DFT results

PtBe(10-11) slab (space group P63/mmc)
functional: PBE
surface energy: 1.54 J/m²

AuThN(01-18) slab (space group R-3m)
functional: r2SCAN+rVV10
surface energy: 1.05 J/m²

HfPd (space group Pmma), (001) surface
functional: r2SCAN+rVV10
surface energy: 1.86 J/m²

CaRh2B2(100) slab (space group Fddd)
functional: r²SCAN
surface energy: 1.79 J/m²

vanadium monosulfide (VS) (space group Pmmn), (110) surface plane
functional: r2SCAN+rVV10
surface energy: 1.96 J/m²

CsPt2Au(0001) slab (space group P63/mmc), same facet, different termination
functional: r²SCAN
surface energy: 0.67 J/m²

Ag11Sb(100) slab (space group Cmcm)
functional: r²SCAN
surface energy: 0.72 J/m²

NiGe2Te2Se2(0001) slab (space group R-3m)
functional: r²SCAN
surface energy: 0.04 J/m²

CsNaPd4P4(100) slab (space group Pmc21), same facet, different termination
functional: r²SCAN
surface energy: 0.46 J/m²

ThIrGe3(100) slab (space group I4mm)
functional: r2SCAN+rVV10
surface energy: 1.23 J/m²

NaThPb4(001) slab (space group P4/mmm), same facet, different termination
functional: r2SCAN+rVV10
surface energy: 0.62 J/m²

magnesium monoiodide (MgI) (space group P-3m1), (0001) surface plane
functional: r2SCAN+rVV10
surface energy: 0.09 J/m²

Pr4MgNi(111) slab (space group F-43m), spin-paired calculation
functional: r²SCAN
surface energy: 0.91 J/m²

OsPS(001) slab (space group P21/c)
functional: r²SCAN
surface energy: 1.49 J/m²

half-Heusler yttrium palladium bismuthide(110) slab
functional: r²SCAN
surface energy: 1.12 J/m²

Ce3Ta2N6(103) slab (space group I4/mmm)
functional: r²SCAN
surface energy: 1.37 J/m²

Pb3Sn (space group Pm-3m), (110) surface
functional: r2SCAN+rVV10
surface energy: 0.49 J/m²

SrPdP(110) slab (space group P21/c)
functional: r²SCAN
surface energy: 0.79 J/m²

LaAuSi (space group P63/mmc), (10-12) surface
functional: PBE
surface energy: 0.91 J/m²

3R-AgScO2(0001) slab, same facet, different termination
functional: r2SCAN+rVV10
remark: may be polar
surface energy: 2.20 J/m²

ThCoGa4(110) slab (space group Cmcm), spin-paired calculation
functional: r2SCAN+rVV10
surface energy: 1.62 J/m²

CeThO4(101) slab (space group P4/mmm)
functional: r2SCAN+rVV10
surface energy: 1.11 J/m²

ThRh2Ge2(001) slab (space group I4/mmm)
functional: r2SCAN+rVV10
surface energy: 1.70 J/m²

CoAl3O6(001) slab (space group P2), spin-paired calculation
functional: r²SCAN
surface energy: 1.97 J/m²

PtSi51(1-10) slab (space group P1)
functional: r²SCAN
surface energy: 1.62 J/m²

Lu2HgS4(311) slab (space group Fd-3m)
functional: r2SCAN+rVV10
surface energy: 0.83 J/m²

Ga4Si(110) slab (space group F-43m)
functional: r2SCAN+rVV10
surface energy: 0.50 J/m²

BaCuSi(10-12) slab (space group P63/mmc)
functional: r²SCAN
surface energy: 0.65 J/m²

boron nitride (BN) (space group P-6m2), (0001) surface plane, same facet, different termination
functional: r2SCAN+D4
surface energy: 3.08 J/m²

B2 LuIr(110) slab (space group Pm-3m)
functional: r²SCAN
surface energy: 1.82 J/m²

CsTaN2(213) slab (space group I-42d)
functional: r2SCAN+rVV10
remark: may be polar
surface energy: 1.80 J/m²

ZrTeO4 (space group P21/c), (100) surface
functional: r2SCAN+rVV10
surface energy: 0.23 J/m²